Computed values

* reaction Mo((CH3)3CN)* → Mo(CH3C(CH2)(CH3)N)* + H* on Mo(321): optB88-vdW//rev-vdW-DF2 (remark: this method puts whole depositions too far uphill) ΔE of reaction with adsorbates at infinite separation -0.35 eV
* CFO* → CO* + F* on Ru(0001): optB88-vdW//rev-vdW-DF2 (remark: not checked against measurements) ΔE of reaction with adsorbates at infinite separation -1.11 eV
* a-HfO₂ (6.7 OH/nm²), reaction O-H* + Hf(MeCp)2Me(OMe) → O-Hf(MeCp)2(OMe)* + CH4 (Hf(MeCp)2Me(OMe) = methoxo(methyl)bis(methylcyclopentadienyl)hafnium) at a full inhibitor layer of (dimethylamino)trimethylsilane (bound by SiMe3(NMe2) + H* → SiC3H9* + C2H7N; 2.5 per nm²), surface cell area 1.19 nm²: optB88-vdW//r2SCAN+rVV10 (remark: not checked against measurements; a surface atom is drawn up, over an unknown barrier; one patch of a glass that a learned potential made) final-state energy with products adsorbed, relative to reactants at infinite separation -0.74 eV, reaction energy between isolated reactants and isolated products -0.92 eV
* reaction SiHOH* → OH* + SiH* on Mo/Si-terminated tetragonal MoSi2(110): optB88-vdW//rev-vdW-DF2 (remark: not checked against measurements) ΔE of reaction with adsorbates at infinite separation 0.14 eV
* *AlH(CH₃)₂Cl + *Rh(CO)₂ → *Al(CH₃)₂Cl + *RhH(CO)₂ on the mixed Al/Rh-terminated RhAl(110) surface: RPBE//rev-vdW-DF2 (remark: this method puts whole depositions too far uphill; a bond is so stretched that an adsorbate may be little more than its pieces) ΔE of reaction with adsorbates at infinite separation 0.28 eV
* elementary step Ti(C₂H₅)Br₃* + * → TiBr₃* + C₂H₅* on Al-terminated Al₃Ti(110): rev-vdW-DF2 (remark: this method puts whole depositions too far uphill; the program warned about an electronic state) ΔE of reaction with adsorbates at infinite separation 0.24 eV
* reaction cyclo[CH(SiH)CHCHCHCH]* → cyclo[CH(Si)CHCHCHCH]* + H* on Si-terminated TaSi₂(10-12): RPBE//rev-vdW-DF2 (remark: not checked against measurements) ΔE of reaction with adsorbates at infinite separation -0.21 eV
* elementary step SiI₂* + * → SiI* + I* on CoSi₂(111) with Si termination: rev-vdW-DF2 (remark: not checked against measurements) ΔE of reaction with adsorbates at infinite separation -0.38 eV
* reaction Hf(N(CH3)2)2(NH)* → Hf(HN(CH3)2)(N(CH3)2)N* on Hf/N-terminated HfN(100): r2SCAN+rVV10//rev-vdW-DF2 (remark: this method puts whole depositions too far uphill; the program warned about an electronic state) ΔE of reaction with adsorbates at infinite separation 1.36 eV
* SiHF* → SiH* + F* on Ir(211): RPBE//rev-vdW-DF2 (remark: not checked against measurements) ΔE of reaction with adsorbates at infinite separation 0.09 eV
* the reaction AlH2(N(CH3)2)* → AlH2* + N(CH3)2* on Al-terminated RuAl(100): RPBE//rev-vdW-DF2 (remark: this method puts whole depositions too far uphill) ΔE of reaction with adsorbates at infinite separation 0.56 eV
* reaction Rh(EtCp)(chd)* + O* → Rh(EtCp)* + cyclo[CH(O)CH2CH2CHCHCH]* on Rh(111), chd: 1,3-cyclohexadiene: RPBE//rev-vdW-DF2 (remark: this method puts whole depositions too far uphill) ΔE of reaction with adsorbates at infinite separation -1.27 eV
* Cu(111) (clean surface), reaction SiPh(OMe)3 → SiPh(OMe)2* + OMe* (SiPh(OMe)3 = trimethoxy(phenyl)silane), surface cell area 1.48 nm²: r2SCAN+rVV10 (remark: not checked against measurements) final-state energy with products adsorbed, relative to reactants at infinite separation -0.80 eV
* bare wurtzite ZnO(10-10), etch step *Zn + *OH + HCl(g) → *Zn-Cl + H2O(g) (HCl turning OH into H2O; once the site has reacted with 1 HCl), 1.34 nm² cell: r2SCAN+rVV10 (remark: not checked against measurements) ΔE_rxn with reactants and products at infinite separation -0.30 eV
* reaction TiCpCl3* → TiCpCl2* + Cl* on Si-terminated TiSi(210) (axes b < c < a): RPBE//rev-vdW-DF2 (remark: this method puts whole depositions too far uphill) ΔE of reaction with adsorbates at infinite separation -0.53 eV
* reaction Ti(N(CH3)2)2(NH)* + H* → Ti(N(CH3)2)(NH)* + HN(CH3)2* on N/Ti-terminated TiN(100): optB88-vdW//rev-vdW-DF2 (remark: this method puts whole depositions too far uphill) ΔE of reaction with adsorbates at infinite separation 0.72 eV
* amorphous Si₃N₄ with 4.3 NH₂ and 4.3 NH per 100 Å² of surface, reaction N-H* + Ru(dmbd)(CO)3 → N-Ru(CO)3(dmbd·H)* (Ru(dmbd)(CO)3 = tricarbonyl(2,3-dimethylbutadiene)ruthenium), surface cell area 1.16 nm²: optB88-vdW//r2SCAN+rVV10 (remark: not checked against measurements; its edge-sharing tetrahedra may be unusually reactive; one patch of a glass that a learned potential made; the slab has a lower form) final-state energy with products adsorbed, relative to reactants at infinite separation 0.31 eV
* Mo(NH₂)(CO)₂* decomposition to Mo(NH)(CO)₂* + H* over Mo/N-terminated β-Mo₂N(001): rev-vdW-DF2 (remark: this method puts whole depositions too far uphill; the surface itself rearranges) ΔE of reaction with adsorbates at infinite separation 0.49 eV
* Si₀.₅Ge₀.₅(100)-(2×1):H (one H per dimer atom), etch step (*Ge)2(*GeH)SiH + F2(g) → (*Ge)(*GeH)SiHF + *GeF (F2 breaking the Si-Ge back bond), attack on the 2.39 Å bond of the Si with pre-reaction bonds to H (1.49 Å) and Ge (2.38, 2.39, 2.45 Å), in a cell of 1.22 nm²: r2SCAN+rVV10 (remark: not checked against measurements; one random arrangement of the alloy) energy change on forming the product from the separated reactants -6.36 eV
* clean (110) face of AlAs, reaction N (adatom) + As (top layer) → N (top layer) + As (adatom) (an adatom's exchange into the top layer), 1.36 nm² supercell: RPBE//r2SCAN+rVV10 (remark: not checked against measurements) reaction energy ΔE -1.26 eV, reaction energy to the product, at the best site found -1.38 eV
* hydrogen-terminated silicon (110) surface with one H atom on each topmost Si, reaction Si-H* + BuSH → Si-SBu* + H2 (BuSH = butanethiol), surface cell area 1.25 nm²: optB88-vdW//r2SCAN+rVV10 (remark: not checked against measurements) final-state energy with products adsorbed, relative to reactants at infinite separation -0.90 eV, reaction energy between isolated reactants and isolated products -0.84 eV, ΔE_des (gaseous product) 0.07 eV
* NHCH₂CH₂N(ads) → NCH₂CH₂N(ads) + H(ads) on NiAl(110) with mixed Al/Ni termination: rev-vdW-DF2 (remark: not checked against measurements) ΔE of reaction with adsorbates at infinite separation -0.05 eV
* CHOH(ads) → CH(ads) + OH(ads) on IrSi(011) with Si termination, axes b < a < c: rev-vdW-DF2 (remark: not checked against measurements) ΔE of reaction with adsorbates at infinite separation -0.74 eV
* disordered RuO₂ adlayer on Ru(0001) with surface OH coverage of 3.8 per nm² (model of native RuOx on Ru), reaction O-H* + SiMe3(NMe2) → O-SiMe3* + HNMe2 (SiMe3(NMe2) = (dimethylamino)trimethylsilane), surface cell area 1.57 nm²: RPBE//r2SCAN+rVV10 (remark: not checked against measurements; its electronic state is in doubt; one patch of a glass that a learned potential made; other bonds change too) final-state energy with products adsorbed, relative to reactants at infinite separation -0.24 eV, reaction energy between isolated reactants and isolated products -0.07 eV, ΔE_des (gaseous product) 0.18 eV
* Pt(111) (clean surface), reaction Hf(NMe2)4 → C8H23HfN4* + H* (by C-H scission; Hf(NMe2)4 = tetrakis(dimethylamido)hafnium) at a full inhibitor layer of butanethiol (bound by BuSH → C4H9S* + ½ H2; 5.4 per nm²), surface cell area 1.67 nm²: optB88-vdW//r2SCAN+rVV10 (remark: not checked against measurements; a product has no bond to the surface, and might desorb; a surface atom is drawn up, over an unknown barrier) final-state energy with products adsorbed, relative to reactants at infinite separation 1.13 eV
* elementary step SiH₃Br* + * → SiH₃* + Br* on NbSi₂(10-12) with Si termination: optB88-vdW//rev-vdW-DF2 (remark: not checked against measurements) ΔE of reaction with adsorbates at infinite separation -0.84 eV
* porous organosilicate glass (SiCOH) with a CH3:Si ratio of 2:3 (Si₂₇C₁₈O₄₅H₅₄ model), reaction Si-CH3 + H2 → Si-H + CH4 of one molecule with one Si-CH3 bond, attack at the Si of one SiO3C1 unit, 1.83 Å bond picked for low final-state energy, leaving C attached to 3 H and 1 Si at 110°, 110° and 111° to this bond: rev-vdW-DF2 on r2SCAN+rVV10 geometries (remark: the same calculation in r2SCAN+rVV10 missed its lab check on reaction energies; the glass is a bond-switching model) net reaction energy (zero at infinitely separated molecule and glass, byproduct evolved as free gas, exothermic negative) -0.11 eV
* CC(O)CC(CF₂)O(a) → CCCC(CF₂)O(a) + O(a) on the Al-terminated (001) face of θ-CuAl₂: optB88-vdW//rev-vdW-DF2 (remark: not checked against measurements; the surface itself rearranges) ΔE of reaction with adsorbates at infinite separation -1.52 eV
* otherwise H-covered 4H-SiC(000-1) with bilayer steps, reaction C2H2(g) → C2H2* (addition to dangling bonds; one C atom bonds to each site) at an atom of a step's edge and the lower terrace's nearest (bare Si and bare C), 2.62 nm² cell: HSE06-D3(BJ)//r2SCAN+rVV10 (remark: not checked against measurements) E(product) − E(separated reactants) -5.11 eV
* dried amorphous SiO₂ surface exposing strained Si sites (free OH density 1.4 nm⁻²), reaction O-H* + SnCl4 → O-SnCl3* + HCl, surface cell area 1.45 nm²: r2SCAN+rVV10 (remark: not checked against measurements; one patch of a glass that a learned potential made; the slab has a lower form) final-state energy with products adsorbed, relative to reactants at infinite separation -0.13 eV, reaction energy between isolated reactants and isolated products 0.16 eV, ΔE_des (gaseous product) 0.29 eV
* Ta(CH₃)₃Cl₂* + AlCl₂* → Ta(CH₃)₃Cl* + AlCl₃* on Al₃Ta(110) (Al termination): optB88-vdW//rev-vdW-DF2 (remark: this method puts whole depositions too far uphill; an adsorbed state has a lower form, perhaps behind a barrier) ΔE of reaction with adsorbates at infinite separation -2.14 eV
* surface reaction NH₃* + F* → NH₂* + HF* on the Si-terminated (111) surface of C54 TiSi₂: optB88-vdW//rev-vdW-DF2 (remark: not checked against measurements) ΔE of reaction with adsorbates at infinite separation 0.90 eV